Task: estimate the ωB97M-V/C-PCM//B3LYP-D4 result for the aqueous cleavage of the Si-H bond of Si(GeH3)3-H (a cluster model of SiGe) by water (3 further explicit waters, in pure water, associative path) (remark: this method missed its lab check; the change with temperature is unreliable).
Answer: log10 of the Eyring rate constant per bond (s⁻¹) in pure water at 80 °C -11.0 and log10 of the Eyring rate constant per bond (s⁻¹) in pure water at 160 °C -8.2

Task: estimate the r2SCAN + T-matrix and Boltzmann transport result for Se on O's site in β-Ga2O3 (space group C2/m) (threefold (two octahedral Ga neighbors) O site, neutral, 1e20 defects/cm³) (remark: this method missed its lab check; the longest shear waves are probably too slow).
Answer: average phonon-defect relaxation rate 1/τ at 1 THz, force-constant change only 0.13 ns⁻¹

Task: estimate the r2SCAN+rVV10 result for niobium occupying one tungsten site in a single layer of 2H-WSe₂ in vacuum with both in-plane lattice constants expanded by 2% (remark: not checked against measurements).
Answer: E_f (q = 0) relative to bcc Nb and bcc W -1.11 eV

Q: What does rev-vdW-DF2 give for CH₃C(O)CC(CH)O/Mo(110)?
A: The shortest C–Mo bond length between adsorbate and surface is 2.18 angstrom, the shortest O–Mo bond length between adsorbate and surface is 2.13 angstrom, the d_max(C-C) within the adsorbate is 1.50 angstrom and the longest C–O bond in the adsorbed species is 1.45 angstrom.

Task: estimate the r2SCAN-D4/SMD//B3LYP-D4 result for the breaking of the Si–Cl bond in SiCl(OH)₂-Cl by aqueous OH⁻ (direct mechanism with no adduct intermediate, 3 additional explicit waters, etchant concentration 1 mol/L) (remark: this method missed its lab check; the change with temperature is unreliable).
Answer: log10 of the reaction rate per bond in 1/s from the Eyring equation at 80 °C with 1 M etchant 5.0

Q: What does RPBE//rev-vdW-DF2 give for the NH₃ + F → NH₂ + HF reaction with all species adsorbed on W(110) (remark: a lower minimum lies just before the saddle)?
A: The transition-state energy relative to the separately adsorbed reactants is 1.12 eV.

Q: What does r2SCAN on HSE06 geometries give for a nearest-neighbor P(Si)–V(N) pair in beta-Si₃N₄ (charge +1, spin 1/2, on the N site with 3 Si at a mean 1.74 Å, about C1 symmetry, nucleus: Si with 4 N at 1.73 Å, 5.89 Å from the atom with the most spin) (remark: this charge is never the stable one; the isotropic part lacks core polarization)?
A: The isotropic hyperfine constant a(²⁹Si) is -17.7 MHz and the A_dip(²⁹Si) (A∥ = A_iso + 2A_dip) is -1.64 MHz.

Task: estimate the r2SCAN+rVV10//rev-vdW-DF2 result for Ti(N(CH3)2)3Cp adsorbed on Si-terminated C54-TiSi2(111) (remark: the same calculation in rev-vdW-DF2 missed its lab check).
Answer: E_form vs. Ti(N(CH₃)₂)3Cp(g) -1.36 eV and formation energy ΔEf with respect to solid titanium and gaseous CH₄, NH₃ and H₂ 9.31 eV

Task: estimate the ωB97M-V/SMD//B3LYP-D4 result for NH₃-mediated water attack that cleaves the Si–C bond of Si(OSiH₃)₃-CH₃ (a molecular model of a low-κ organosilicate) in aqueous solution (with 3 extra explicit water molecules and 1 M etchant, via an associative route) (remark: this method missed its lab check).
Answer: electronic complexation energy (reactant complex minus separated reactants) -35.4 kJ/mol, relative electronic energy of TS1 (Si–O formation and H transfer, separated reactants set to zero) 5.6 kJ/mol, relative electronic energy of the adduct intermediate (separated reactants set to zero) -22.8 kJ/mol, relative electronic energy of transition state 2 (Si-C scission and H transfer, separated reactants as zero) 101.3 kJ/mol and electronic energy of the product complex relative to the isolated reactants -129.4 kJ/mol

Q: What does r²SCAN give for an O vacancy with added 2 H near the interface of amorphous HfO2 on amorphous InGaZnO4 (0.0 Å into the amorphous HfO2 from interface 1) (remark: one site in one model; the passivant doesn't stay bonded at the defect; its depth differs with its charge; this method missed its lab check)?
A: The oxygen-hydrogen bond length, charge state +4 is 0.982 angstrom, the harmonic ν(O-H) at charge state +4 is 3382 cm^-1, the anharmonic oxygen-hydrogen stretching wavenumber, charge +4 is 3090 cm^-1, the harmonic O–D stretching frequency, charge state +4 is 2462 cm^-1 and the O-D stretch frequency including anharmonicity, defect charge +4 is 2309 cm^-1.

Q: What does HSE06 ΔSCF on r2SCAN+rVV10 geometries give for a surface Si atom (bonded to 4 Si, and to Zr of the adsorbate; 1.5 Å below the adsorbate-free surface's top heavy atom) beside reacted ZrCl4 (split into Cl2Zr (on Si) and 2 × Cl (on Si)) on clean Si(100)-p(2×2) surface with asymmetric dimers (at a coverage of 0.85/nm²) (remark: its lab check passed, but had no case like this; other products may be lower)?
A: The Si 2p3/2 BE (vs. E_vac of the adsorbate-free surface, one-point calibration to experiment) is 104.32 eV and the silicon 2p3/2 core-electron binding energy shift (ΔCEBE) from the same level in the substrate is 0.03 eV.

Task: estimate the r²SCAN result for Pd(Hf) in m-HfO₂ (charge 0, atom: O with 1 Pd at 1.96 Å and 2 Hf at 2.07 to 2.10 Å, 2.0 Å from the defect).
Answer: ground-state partial charge on oxygen from Bader analysis -1.06 e and defect-induced change in the Bader charge on oxygen 0.23 e

Task: estimate the r2SCAN+rVV10 result for a single Si adatom on bare CoSi2(111), ending in a Si-Co-Si trilayer.
Answer: distance to the closest Co atom at the transition state for the easiest surface hop 2.24 angstrom, height above the topmost atom of the clean surface at the saddle point of the lowest-barrier hop 1.46 angstrom, q_Bader(TS), lowest-barrier hop 0.31 e and magnitude of the Hirshfeld atomic spin population N↑ − N↓ of the adatom at the easiest hop's saddle point 0.00 μB

Task: estimate the RPBE//r2SCAN+rVV10 result for the etch step *RuO2Cl + *Cl → RuO2Cl2(g) (the Ru is an adatom, and takes Cl from the terrace) on Ru(0001) with 1.0 Cl per nm² on its terrace (1.01 nm² cell) (remark: not checked against measurements; a structure isn't fully relaxed; the initial surface has a lower form).
Answer: energy change to the adsorbed product in its lowest-energy binding mode found 0.56 eV

Q: What does rev-vdW-DF2//r2SCAN+rVV10 give for an inhibitor layer of pyrrole (bound by pyrrole + OH* → C4H4N* + H2O) on amorphous SiO2 with 4.1 OH per nm² (1.45 nm² cell) (remark: r2SCAN+rVV10 missed its lab check on layers' densities and losses; one patch of a glass that a learned potential made; the slab has a lower form; this layer may not form)?
A: The ΔE_rxn per added molecule, 0 → 0.7 nm⁻² is 0.31 eV, the ΔE_rxn per added molecule, 0.7 → 1.4 nm⁻² is 0.39 eV and the ΔE_rxn per added molecule, 1.4 → 2.1 nm⁻² is 0.59 eV.

Task: estimate the rev-vdW-DF2 result for CH on Rh(111) with 7.9 preadsorbed O atoms per nm² (surface cell area 1.01 nm²) (remark: the layer rearranges into a higher form than its reference, and a lower one may exist; the search may have missed a lower arrangement of the layer).
Answer: net charge of the adsorbed species by Bader analysis -0.17 e, ΔWF on adsorption -0.27 eV and largest harmonic frequency of the adsorbed species 3001 cm^-1